compound; space group; method; result
Cs2MnSe2; Ibam; r²SCAN; formation energy from the elements -1.31 eV per atom
MnTiP; Pnma; GGA-PBE; "ρ 5.78 g/cm3; energy relative to competing phases 8 meV atom⁻¹; cohesive energy (E_coh) 5.25 eV per atom; electronic DOS g(EF) 0.53 per eV per atom"